{"compound": "N_O in a-InGaZnO4", "system": "where the removed O had bonds to Ga (1.90 Å), Zn (2.13 Å) and In (2.18 and 2.25 Å)", "method": "HISS", "remark": "a learned potential made the glass; not checked against measurements, and a related check on crystals missed; one site in one model", "reaction energy ΔE for V_O (charge 0) + ½N2 → filled site (charge -1) with E_F at the conduction band minimum (negative if favourable) [eV]": -0.61, "reaction energy ΔE for V_O (charge +2) + ½N2 → filled site (charge -1) with E_F at the conduction band minimum (negative if favourable) [eV]": -1.26}
{"compound": "chlorine substituting for oxygen in amorphous indium gallium zinc oxide (In:Ga:Zn = 3:2:1)", "system": "original O-site coordination: Ga, Zn and In at 1.82, 1.88 and 2.14 Å, respectively", "method": "HISS", "remark": "a learned potential made the glass; not checked against measurements; one site in one model", "reaction energy ΔE for V_O (charge 0) + ½Cl2 → filled site (charge +1) with E_F at the conduction band minimum (negative if favourable) [eV]": -1.71, "reaction energy ΔE for V_O (charge +2) + ½Cl2 → filled site (charge +1) with E_F at the conduction band minimum (negative if favourable) [eV]": -2.35}
{"compound": "nitrogen substituting for oxygen in amorphous indium gallium zinc oxide (In:Ga:Zn = 3:1:2)", "system": "O site with d(O–Ga) = 1.80 Å and d(O–In) = 2.07, 2.24 Å in the defect-free cell", "method": "DD-PBE0", "remark": "a learned potential made the glass; not checked against measurements, and a related check on crystals missed; one site in one model", "reaction energy ΔE for V_O (charge 0) + ½N2 → filled site (charge -1) with E_F at the conduction band minimum (negative if favourable) [eV]": 0.61, "reaction energy ΔE for V_O (charge +2) + ½N2 → filled site (charge -1) with E_F at the conduction band minimum (negative if favourable) [eV]": 0.29}
{"compound": "fluorine substituting for oxygen in amorphous indium gallium zinc oxide (In:Ga:Zn = 3:1:1)", "system": "O site, originally CN = 3 with r(O–In) = 2.06, 2.06, 2.17 Å", "method": "HISS", "remark": "a learned potential made the glass; not checked against measurements; one site in one model", "reaction energy ΔE for V_O (charge 0) + ½F2 → filled site (charge +1) with E_F at the conduction band minimum (negative if favourable) [eV]": -4.11, "reaction energy ΔE for V_O (charge +2) + ½F2 → filled site (charge +1) with E_F at the conduction band minimum (negative if favourable) [eV]": -5.19}
{"compound": "chlorine substituting for oxygen in amorphous indium gallium zinc oxide (In:Ga:Zn = 2:1:2)", "system": "averaged over sites", "method": "HISS", "remark": "a learned potential made the glass; not checked against measurements", "reaction energy ΔE for V_O (charge 0) + ½Cl2 → filled site (charge +1) with E_F at the conduction band minimum (negative if favourable) [eV]": -1.61, "reaction energy ΔE for V_O (charge +2) + ½Cl2 → filled site (charge +1) with E_F at the conduction band minimum (negative if favourable) [eV]": -2.45}
{"compound": "N-for-O substitution in amorphous In-Ga oxide with 1 In to every 1 Ga", "system": "on a host O site, original nearest neighbours Ga (1.84 Å), Ga (1.86 Å) and In (2.08 Å)", "method": "HISS", "remark": "a learned potential made the glass; not checked against measurements, and a related check on crystals missed; one site in one model", "reaction energy ΔE for V_O (charge 0) + ½N2 → filled site (charge -1) with E_F at the conduction band minimum (negative if favourable) [eV]": -0.12, "reaction energy ΔE for V_O (charge +2) + ½N2 → filled site (charge -1) with E_F at the conduction band minimum (negative if favourable) [eV]": 0.21}
{"compound": "F on O's site in amorphous In-Zn oxide (In:Zn = 5:1)", "system": "at an O site originally bonded to In at 2.08 Å, In at 2.17 Å, In at 2.28 Å, In at 2.29 Å", "method": "DD-PBE0", "remark": "a learned potential made the glass; not checked against measurements; one site in one model", "reaction energy ΔE for V_O (charge +2) + ½F2 → filled site (charge +1) with E_F at the conduction band minimum (negative if favourable) [eV]": -3.17}
{"compound": "chlorine substituting for oxygen in amorphous indium gallium zinc oxide (In:Ga:Zn = 2:3:1)", "system": "averaged over sites", "method": "HISS", "remark": "a learned potential made the glass; not checked against measurements; the sites that gave a value needn't be typical", "reaction energy ΔE for V_O (charge 0) + ½Cl2 → filled site (charge +1) with E_F at the conduction band minimum (negative if favourable) [eV]": -1.27, "reaction energy ΔE for V_O (charge +2) + ½Cl2 → filled site (charge +1) with E_F at the conduction band minimum (negative if favourable) [eV]": -2.41}
{"compound": "N-for-O substitution in amorphous In-Ga oxide with 1 In to every 2 Ga", "system": "O site with d(O–Ga) = 1.83 Å and d(O–In) = 2.06, 2.15 Å in the defect-free cell", "method": "DD-PBE0", "remark": "a learned potential made the glass; not checked against measurements, and a related check on crystals missed; one site in one model", "reaction energy ΔE for V_O (charge 0) + ½N2 → filled site (charge -1) with E_F at the conduction band minimum (negative if favourable) [eV]": -0.76, "reaction energy ΔE for V_O (charge +2) + ½N2 → filled site (charge -1) with E_F at the conduction band minimum (negative if favourable) [eV]": -1.97}